Calculated properties

At the r2SCAN meta-GGA level, Mg2Zr2NiPtZn2 in P-4m2 shows a magnitude of the Zr quadrupole coupling constant of 6.80 MHz, a Zr NQR frequency ν_NQR (highest line) of 1.80 MHz, a nickel electric field gradient (V_zz) of 0.17 ×10²¹ V/m², a quadrupole asymmetry parameter for nickel of 0.00, a magnitude of the Ni quadrupole coupling constant of 0.682 MHz and a Ni NQR frequency ν_NQR (highest line) of 0.341 MHz.
According to r2SCAN meta-GGA, BaRuSn4 in I4/mcm has a magnitude of the Ru quadrupole coupling constant of 10.7 MHz, a Ru NQR frequency ν_NQR (highest line) of 3.21 MHz, a tin electric field gradient (V_zz) of 16.0 ×10²¹ V/m² and a quadrupole asymmetry parameter for tin of 0.38.
According to r2SCAN meta-GGA, CoNiGe2 in Pmc2_1 has a magnitude of the Ni quadrupole coupling constant of 6.31 MHz and a Ni NQR frequency ν_NQR (highest line) of 3.26 MHz.
At the r2SCAN meta-GGA level, PdAsS in Pmn2_1 shows a magnitude of the S quadrupole coupling constant of 14.1 MHz and a S NQR frequency ν_NQR (highest line) of 7.89 MHz.
According to r2SCAN+rVV10, ZnC4N2H4I2 in P2_1/m has a magnitude of the N quadrupole coupling constant of 3.44 MHz and a N NQR frequency ν_NQR (highest line) of 2.90 MHz.
According to r2SCAN meta-GGA, TaZn2Al in P4/mmm has a magnitude of the Zn quadrupole coupling constant of 18.7 MHz, a Zn NQR frequency ν_NQR (highest line) of 5.59 MHz, an aluminum electric field gradient (V_zz) of 3.41 ×10²¹ V/m², a quadrupole asymmetry parameter for aluminum of 0.00, a magnitude of the Al quadrupole coupling constant of 12.1 MHz and an Al NQR frequency ν_NQR (highest line) of 3.63 MHz.
According to r2SCAN meta-GGA, Ca3In4Ge2 in P-62m has a magnitude of the Ge quadrupole coupling constant of 58.6 MHz and a Ge NQR frequency ν_NQR (highest line) of 9.76 MHz.
According to r2SCAN+rVV10, Cu2ScSb2O4Se2 in I4/mmm has a magnitude of the Sc quadrupole coupling constant of 1.74 MHz, a Sc NQR frequency ν_NQR (highest line) of 0.373 MHz, an antimony electric field gradient (V_zz) of -19.1 ×10²¹ V/m², a quadrupole asymmetry parameter for antimony of 0.00, a magnitude of the Sb quadrupole coupling constant of 250 MHz and a Sb NQR frequency ν_NQR (highest line) of 75.1 MHz.